Simulation summary

Q: What does DFT (r2SCAN) give for an O atom (bonded to 1 Ga and 2 Zn; to 2 Ga and 2 Zn without the defect; 2.83 Å from the defect) at interstitial H (charge -1; as a hydroxyl; nearest metals Zn at 2.3 Å, Zn at 2.4 Å, Ga at 2.6 Å, Ga at 2.6 Å and Ga at 2.9 Å) in a-Ga-Zn-O (cation ratio Ga:Zn = 1:2) (remark: not checked against measurements; a learned potential made the glass; metals trap two of the electrons, and in HSE06 such forms are almost never as stable as charge +1; without the cell's charged background, about 0.2 eV higher per unit of positive charge; with the core hole its sign may differ)?
A: The initial-state O 1s binding-energy shift (relative to its element's mean in the defect-free film) is -0.42 eV and the initial-state O 1s binding-energy shift (relative to the same atom without the defect) is -0.42 eV.

Q: What does r2SCAN + T-matrix and Boltzmann transport give for Mg at the C position (MgC) in 4H-CSi (No. 186) (4H polytype, quasi-cubic (k) C site, neutral, Mg relaxed off the site, like an interstitial beside a vacancy, averaged over directions) (remark: this method missed its lab check)?
A: The lattice thermal conductivity at 300 K (1e17 defects/cm³) is 427 W/(m K), the lattice thermal conductivity at 300 K (1e18 defects/cm³) is 412 W/(m K), the lattice thermal conductivity at 300 K (1e19 defects/cm³) is 322 W/(m K) and the lattice thermal conductivity at 300 K (1e20 defects/cm³) is 165 W/(m K).

Task: estimate the HSE06 on r2SCAN geometries result for a Ga atom (bonded to 4 O at 1.81 to 1.94 Å) in a-InGaZnO (In:Ga:Zn = 3:2:1) (defect-free, quenched sample 1) (remark: such values missed their lab check; a learned potential made the glass).
Answer: quadrupole coupling C_Q of ⁷¹Ga -23.5 MHz

Q: What does HSE06 on r2SCAN geometries give for an O atom (neighbours Zn at 1.90 Å (which has 4 O), Zn at 1.95 Å (4 O), In at 2.08 Å (4 O); 2.97 Å from the defect) at an O vacancy (charge +1; the missing O was bonded to 1 In and 2 Zn; nearest metals Zn at 1.9 Å, In at 2.0 Å, Zn at 2.9 Å, Zn at 3.3 Å and Zn at 3.4 Å) in a-In-Zn-O (cation ratio In:Zn = 1:2) (remark: a learned potential made the glass; it may ionize in a larger cell; this form is never the stable one in HSE06)?
A: The net s spin on the atom (in its PAW sphere) is 0.013 electrons and the net p spin on the atom (in its PAW sphere) is 0.081 electrons.

Q: What does HSE06 ΔSCF on r2SCAN geometries give for a hydroxyl's O at an O vacancy holding two H (charge +2) in a-InGaZnO (In:Ga:Zn = 1:1:4) (remark: a learned potential made the glass)?
A: The scatter (1σ) of the core-level O 1s binding-energy shift (over 4 sites) is 0.42 eV.

Task: estimate the PBEsol on r2SCAN geometries result for an extra Ga atom in hydrogenated amorphous silicon nitride (SiN:H) with 20% H (charge +3, Fermi level at mid-gap, mean over cells' lowest sites) (remark: not checked against measurements; the glass is a bond-switching model; the glass settled further in some cells; the guest binds to a flaw of the glass in some cells).
Answer: solution energy (against bulk Ga) 4.40 eV and solution energy (against a free Ga atom) 1.34 eV

Task: estimate the DFT (PBEsol) result for substitutional Y (Al site) at the 1/2⟨110⟩ dislocation of edge character in Al (No. 225) (Burgers vector 1/2⟨110⟩, line along ⟨112⟩, glide plane (111), one defect per 9.8 Å of line).
Answer: distance from Y to its nearest atom (in the bulk) 2.93 Å and Löwdin charge of Y (in the bulk) -0.08 e

Q: What does HSE06-D3(BJ)//r2SCAN+rVV10 give for the reaction Y* + F* + HCOOH(g) → Y(HCOO)* + HF(g) at a top Y atom (originally bonded to 8 F) on (010) facet of YF3 (1.66 nm² cell) (remark: not checked against measurements)?
A: The reaction energy of the ligand's uptake is -0.11 eV.

Task: estimate the B3LYP-D4/C-PCM result for the first TS of Ti-O cleavage (TiO2 cluster model Ti(OH)2F-OTi(OH)3, etching species F⁻, aqueous) (3 further explicit waters, etchant at 1 mol/L, a path on which the metal first binds the new group; at this point: Ti-F forms).
Answer: Ti-O distance (bond to the leaving group) 1.813 Å, magnitude of the imaginary frequency 146 cm-1, Ti-F distance (forming bond) 2.723 Å and angle between the forming bond and the bond to the leaving group 82 degrees

Task: estimate the HSE06 on r2SCAN+rVV10 geometries result for In-substituted AlN in the rocksalt structure (In cation-site fraction 8.33%) (stress-free, one quasi-random Al44In4N48 cell) (remark: not checked against measurements).
Answer: highest filled level relative to the wurtzite phase's (aligned at the anions) 0.69 eV and lowest empty level relative to the wurtzite phase's (aligned at the anions) 1.36 eV

Task: estimate the ωB97M-V/C-PCM//B3LYP-D4 result for the aqueous oxidation of the Si-H bond of Si(OSiH3)3-H (a cluster model of silicon's native oxide) by H2O2 with NH3 (3 further explicit waters, etchant at 1 mol/L, its parts already together, multistep oxidation) (remark: this method missed its lab check).
Answer: Gibbs energy of the reactant complex relative to the separated reactants (25 °C) 43.3 kJ/mol, Gibbs energy of the first transition state relative to the separated reactants (Si-O forms, 25 °C) 73.0 kJ/mol, Gibbs energy of the intermediate relative to the separated reactants (adduct, 25 °C) 37.7 kJ/mol, Gibbs energy of the second transition state relative to the separated reactants (H-O forms, Si-H breaks and O-O breaks, 25 °C) 92.7 kJ/mol and Gibbs energy of the product complex relative to the separated reactants (25 °C) -428.7 kJ/mol

Task: estimate the PBEsol on rescaled r2SCAN geometries result for a freestanding (11-20) thin film (t = 0.95 nm) of Ru (No. 194) (7 atomic layers, 300 K, current along [0001]) (remark: not checked against measurements; functionals differ widely on its moments).
Answer: ballistic conductance per width (Fermi level shifted by -0.2 eV) 16.6 G₀/nm, ballistic conductance per width (Fermi level shifted by -0.1 eV) 16.1 G₀/nm, ballistic conductance per width (Fermi level shifted by +0.1 eV) 13.8 G₀/nm and ballistic conductance per width (Fermi level shifted by +0.2 eV) 14.5 G₀/nm

Q: What does r2SCAN+rVV10 give for a T-phase (P42/nmc) HfO2 (101) film with 10 layers of metal ions and vacuum on both sides (indexed on a 3.6 × 3.6 × 5.2 Å cell, bare) (remark: not checked against measurements)?
A: The surface stress along the cell's 7.13 Å edge (positive if tensile) is 6.06 N/m, the surface stress perpendicular to the cell's 7.13 Å edge (positive if tensile) is 5.34 N/m and the magnitude of the shear surface stress along the cell's 7.13 Å edge is 0.06 N/m.

Q: What does r2SCAN with semicore states give for a Ga atom (bonded to 4 O at 1.82 to 1.87 Å) in amorphous In-Ga-Zn oxide (In:Ga:Zn = 2:2:1) (defect-free, quenched sample 2) (remark: such values missed their lab check; a learned potential made the glass)?
A: The quadrupole coupling C_Q of ⁷¹Ga is -16.4 MHz.

Task: estimate the PBEsol ΔSCF on r2SCAN+rVV10 geometries result for a Cl atom (bonded to Hf; one of 2 alike) of intact adsorbed HfCl4 on hydroxylated monoclinic ZrO2(-111) surface (4.5 bridging OH/nm²) (coverage 0.75 per nm²) (remark: its lab check passed, but had no case like this; a bond of the surface opens).
Answer: core-level Cl 2p3/2 binding energy (from the vacuum level of the adsorbate-free surface, calibrated to one measured line) 203.09 eV

Task: estimate the ωB97M-V//ωB97X-D3(BJ) result for the gas-phase dissociation Se(iPr)Cl⁻ → Se(iPr)⁻ + Cl (remark: not checked against measurements).
Answer: dissociation energy at 0 K 2.35 eV

Q: What does PBE0-D3(BJ)/SMD//B3LYP-D4 give for the Ga(OH)2(H2O)-PH2 + Cl2 reaction in water (Ga–P bond oxidation, cluster model of GaP) (3 further explicit waters, etchant at 1 mol/L, multistep oxidation) (remark: this method missed its lab check; includes the metal's uptake of water; the metal may hold too few waters)?
A: The Gibbs energy of the reactant complex relative to the separated reactants (25 °C) is -7.0 kJ/mol, the Gibbs energy of the first intermediate relative to the separated reactants (with the bond whole and no new group other than water on the metal after the oxidant has split, 25 °C) is -208.7 kJ/mol, the Gibbs energy of the second intermediate relative to the separated reactants (with the bond whole and no new group other than water on the metal after the oxidant has split, 25 °C) is -235.2 kJ/mol, the Gibbs energy of the third intermediate relative to the separated reactants (with the bond whole and a new group other than water on the metal after the oxidant has split, 25 °C) is -238.1 kJ/mol, the Gibbs energy of the fourth transition state relative to the separated reactants (Ga-P breaks, 25 °C) is -230.4 kJ/mol and the Gibbs energy of the product complex relative to the separated reactants (25 °C) is -343.3 kJ/mol.

Q: What does r2SCAN-D4//ωB97X-D3(BJ) give for gas-phase dissociative attachment (e + CuCl(OH2) → H2O + CuCl⁻) (remark: not checked against measurements)?
A: The thermochemical threshold energy at 0 K is -0.23 eV.

Q: What does RPBE on r2SCAN+rVV10 geometries give for a shorted metal-ferroelectric-metal structure of Pca2_1 Hf0.5Zr0.5O2(001) with Hf-terminated HfN(111) as top and bottom electrodes (8 cation planes thick, ordered alloy, rock-salt HfN strained to fit the film, abrupt single-domain model, polarization counted from cubic fluorite) (remark: not checked against measurements; the electrode is strained by up to 5.3%; the film became distorted at an interface)?
A: The out-of-plane electric field in the film (negative if it opposes the polarization) is -1.7 MV/cm.

Task: estimate the DFT (r2SCAN) result for the (102) twin in C54-TiSi2 (with a the shortest axis and c the longest) (remark: not checked against measurements).
Answer: grain boundary energy 1.057 J/m² and excess volume per area 0.13 Å

Task: estimate the LAK ΔSCF on r2SCAN geometries result for an added Mg atom (bonded to 5 O at 1.91 to 2.08 Å; 3.1 Å into the amorphous HfO2 from the electrode's outer plane) at Mg on Hf's site (3.1 Å into the amorphous HfO2 from the electrode's outer plane) in a stack of TiN(001)/a-HfO2/TiN(001) (+5.2 O/nm²) (remark: atoms' shifts narrowly missed their lab check; one small model of the interface; the stack has a lower, rebuilt form; the oxide's binding energies are probably too high).
Answer: core-level Mg 2p binding energy (from the Fermi level, calibrated to one measured line) 49.59 eV

Q: What does DD-RSH-CAM give for C at the Al position (CAl) in zinc-blende AlP (No. 216) (remark: a lower state may be missing; this method missed its lab check)?
A: The transition level above valence band (+1/0) is 1.83 eV, the transition level below conduction band (+1/0) is 0.66 eV, the transition level above valence band (0/-1) is 2.28 eV and the transition level below conduction band (0/-1) is 0.21 eV.

Q: What does HSE06 (partly with r2SCAN force constants) + T-matrix and Boltzmann transport give for a substitutional Ti dopant (TiC) in C (No. 227) (neutral, 1e20 defects/cm³) (remark: the same calculation in r2SCAN missed its lab check; from a small supercell, whose images affect the defect strongly)?
A: The reduction of the lattice thermal conductivity at 300 K is 77 % and the added thermal resistivity at 300 K is 1.2 m K/kW.

Task: estimate the LAK on r2SCAN geometries result for a Ga atom (neighbours O at 1.81, 1.84 and 1.95 Å; nearest metal Zn at 2.95 Å; 1.67 Å from the defect) with the most spin in its sphere at an O vacancy (charge +1; the missing O was bonded to 1 In, 2 Ga and 1 Zn; nearest metals Ga at 1.7 Å, Zn at 2.0 Å, Ga at 2.3 Å, In at 2.4 Å and Ga at 3.5 Å) in amorphous In-Ga-Zn oxide (In:Ga:Zn = 1:4:1) (remark: a learned potential made the glass; this form is never the stable one in HSE06).
Answer: net s spin on the atom (in its PAW sphere) 0.092 electrons, net p spin on the atom (in its PAW sphere) 0.107 electrons and net d spin on the atom (in its PAW sphere) 0.008 electrons

Task: estimate the rev-vdW-DF2 result for the band of the O-H stretch of weakly hydrogen-bonded OH bonded to Si (the higher in wavenumber of 2 such; one mode per cell) at the reacting site after the step Hf-O-H* + HfCl4 → Hf-O-HfCl3* + HCl (earlier: HfCl4 binds at O-H and loses Cl as HCl, then H2O replaces the grafted group's Cl with OH, releasing HCl (three times)) on α-cristobalite SiO2(101) with 4.9 single silanols per nm² (1.6 nm² cell) (remark: not checked against measurements; the product may have lower forms).
Answer: infrared intensity (per cell, field normal to the surface) 170 km/mol

Task: estimate the r2SCAN+rVV10 result for a single S adatom on Ni(111) (remark: this method missed its lab check on barriers).
Answer: hopping diffusion barrier in the easiest direction 0.311 eV

Q: What does transition-state theory on r2SCAN+rVV10 give for the reaction Mo(PhEt)2 → C16H19Mo* + H* (by C-H scission; Mo(PhEt)2 = bis(ethylbenzene)molybdenum) at a full inhibitor layer of bis(dimethylamino)dimethylsilane (bound by SiMe2(NMe2)2 → SiC4H12N* + C2H6N*; 1.3 per nm²), less one molecule per cell, on clean W(110) (1.48 nm² cell, gas at 10 Pa) (remark: not checked against measurements; a structure isn't fully relaxed; crowded by its periodic images; with estimated vibrations)?
A: The log10 of the net rate per site in s⁻¹, ignoring competing reactions (150 °C) is 4.2, the log10 of the net rate per site in s⁻¹, ignoring competing reactions (250 °C) is 4.1 and the log10 of the net rate per site in s⁻¹, ignoring competing reactions (350 °C) is 4.1.

Task: estimate the harmonic transition-state theory on r2SCAN+rVV10//rev-vdW-DF2 result for the decomposition of chemisorbed or physisorbed N2H4 to surface-bound NH2NH and H on N/Ti-terminated TiN(100) (remark: the same calculation in rev-vdW-DF2 missed its lab check on barriers).
Answer: log10 of the forward rate constant in s⁻¹ (200 °C) 6.7, log10 of the forward rate constant in s⁻¹ (300 °C) 7.7, log10 of the forward rate constant in s⁻¹ (400 °C) 8.4, log10 of the backward rate constant in s⁻¹ (300 °C, per site at unit coverages) 7.2 and log10 of the reaction probability per collision from the gas (300 °C) -0.1

Task: estimate the rev-vdW-DF2 result for the band of the rock of CH3 bonded to C (mixed with the rock of CH3 bonded to N; rock of CH2 bonded to C and N; the highest in wavenumber of 4 such; 2 modes per cell) at the reacting site after the step Hf(NEtMe)4 → Hf(NEtMe)3* + NEtMe* on bare β-Si3N4(0001) (1.5 nm² cell) (remark: not checked against measurements; the product may have lower forms).
Answer: infrared intensity (per cell, field normal to the surface) 5.5 km/mol

Task: estimate the HISS result for a silicon dangling bond (three carbon neighbors) with added hydrogen near the interface between SiO2 and the polar faces of 4H-SiC (model 3) (0.7 Å into the 4H-SiC from interface 1, the Si face, (0001), of 4H-SiC against SiO2) (remark: one site in one model; a lower structure may be missing; the same calculation in HSE06 missed its lab check).
Answer: binding energy (positive if bound) relative to a free H atom (charge 0 before and after) 3.94 eV, binding energy (positive if bound) relative to a free H atom (Fermi level at the VBM of 4H-SiC) 2.11 eV, binding energy (positive if bound) relative to a free H atom (Fermi level at mid-gap of 4H-SiC) 3.94 eV and binding energy (positive if bound) relative to a free H atom (Fermi level at the CBM of 4H-SiC) 3.58 eV

Q: What does scalar-relativistic ωB97M-V give for an isolated pair of neutral Nb and Ba atoms (lowest electronic state found, relative to the separate atoms) (remark: not checked against measurements)?
A: The interaction energy (1.4 Å apart) is 54.36 eV, the interaction energy (1.5 Å apart) is 35.61 eV, the interaction energy (1.6 Å apart) is 23.10 eV, the interaction energy (1.8 Å apart) is 9.059 eV, the interaction energy (2 Å apart) is 2.810 eV and the interaction energy (2.2 Å apart) is 0.488 eV.

Task: estimate the PBE0-D3(BJ)//ωB97X-D3(BJ) result for the gas-phase dissociation AlMe3(py) → AlMe2(py) + CH3 (py: pyridine) (remark: not checked against measurements).
Answer: bond dissociation energy at 0 K 2.97 eV